Calculated properties

PBEsol run on TiMoRh₃Co₃ (space group P4̄m2) finished: lowest Γ-point phonon frequency excluding acoustic modes (imaginary reported as negative) = 145.5 cm^-1, phonon contribution to the basal-plane electrical resistivity at room temperature = 11.65 μΩ-cm, phonon-limited resistivity along the c axis at room temperature = 17.27 μΩ-cm, electron-phonon coupling strength λ = 0.240, electron mean free path at room temperature = 8.825 nm
LDA run on Ti2CuAl5 (space group P4/mmm) finished: V/N = 14.8 Å3/atom
mBEEF run on Zn2SeTe (space group P-4m2) finished: V/N = 26.1 Å3/atom
PBEsol run on KCuAgBiCl₆ (space group R3) finished: electron effective mass = 0.84 m₀
PET-OMat-S (machine-learned potential) run on TaCo₂Al (space group P4/mmm) (remark: without LO-TO splitting) finished: highest phonon wavenumber at q = 0 (without LO–TO splitting) = 336 cm^-1
r2SCAN run on Cr3Si-type V₃Ge, -1.5% uniaxial strain along [001], other dimensions held finished: lowest Γ-point phonon frequency excluding acoustic modes (imaginary reported as negative) = 116.4 cm^-1
r2SCAN+rVV10 run on Al₃AsSb₂ (space group P4̄m2), on the lattice of Ga3AsSb2 finished: calculated energy band gap = 1.07 eV
HSE12s run on Sn₃SiO₈ (space group P4̄m2), at 2.5 GPa finished: calculated energy band gap = 3.60 eV
r2SCAN+SOC run on CuZnIn₂ (space group P6₃/mmc), on the lattice of IrZnIn2 (remark: doubtful) finished: electronic density of states near the Fermi level (within about 0.2 eV) = 0.277 states/eV per atom
HSE06 run on Ti₄InSiN₂ (space group P6̄m2) finished: C33 = 302.7 GPa, C44 = 121.7 GPa, ν (Hill average) = 0.249, longitudinal acoustic velocity (polycrystalline average) = 7.439 km/s, polycrystalline shear wave velocity = 4.299 km/s, Debye temperature derived from elastic moduli = 602.7 K
PET-MAD-S 1.6 (machine-learned potential) run on Hg2Ge2P3Sb (space group C2) (remark: without LO-TO splitting) finished: highest phonon wavenumber at q = 0 (without LO–TO splitting) = 352 cm^-1
PBEsol run on Pd8NiPt (space group Cmmm) finished: electronic density of states near the Fermi level (within about 0.4 eV) = 1.597 states/eV per atom, degree of spin polarisation around EF = -19.24 %, arithmetic mean of the Voigt and Reuss shear moduli = 65.79 GPa, Hill Young's modulus EH = 178.9 GPa, ω_max(Γ) of the simulation cell = 231.2 cm^-1, maximum local spin moment = 0.887 Bohr magnetons
PBEsol run on Sn₆SiO₈ (space group F4̄3m), +2.25% shear strain between [110] and [001] finished: strain energy = 0.790 meV atom⁻¹, τ_shear = 0.626 GPa
MACE-MPA-0 (machine-learned potential) run on K2PdBr4 (space group I4/mmm) finished: ω_max(Γ) of the simulation cell = 251.2 cm^-1
PBEsol run on AuBS₂ (space group P2₁) (remark: without LO-TO splitting) finished: highest phonon wavenumber at q = 0 (without LO–TO splitting) = 788 cm^-1
PBEsol run on bismuth selenide (space group P2₁/m) finished: formation energy per atom = -0.34 eV atom⁻¹ [experiment: Bi2Se3 (R-3m): formation enthalpy -139.95 kJ/mol]
r2SCAN run on Y₃MoRu₄ (space group P4/mmm) finished: D_calc = 8.736 g/cm³, average nearest-neighbor distance = 2.811 angstrom, lattice parameter along the a axis = 3.283 angstrom, lattice parameter c = 13.53 angstrom, mean Mo-site bond distance (CN = 8) = 2.713 angstrom
LDA run on BNbO₄ (space group F4̄3m) (remark: doubtful) finished: harmonic average of the effective mass of holes over crystal directions = 1.902 m₀
HISS run on Sn3S5Se (space group P3m1) finished: calculated energy band gap = 0.75 eV
SCAN run on SrMn₂Bi₂ (space group P3̄m1), on the lattice of CaMn2Bi2 finished: total magnetic moment per atom = 1.97 Bohr magnetons per atom
WC run on KBaTa₂O₆ (space group Fm3̄m) finished: electronic density of states near the Fermi level (within about 0.2 eV) = 0.165 states/eV per atom
WC run on Sc₆AlN₇ (space group Immm) (remark: doubtful: the gap is so narrow that the bands may be crossed or inverted) finished: calculated energy band gap = 0.05 eV
PET-MAD-S 1.6 (machine-learned potential) run on Hf₂InB₂ (space group Cmmm) (remark: doubtful: it relaxed to a cell whose proportions differ from the given one's by over 8%) finished: formation energy per atom = -0.68 eV atom⁻¹
PBEsol run on PbGe₂Si₂ (space group R3m) (remark: without LO-TO splitting) finished: highest phonon wavenumber at q = 0 (without LO–TO splitting) = 370 cm^-1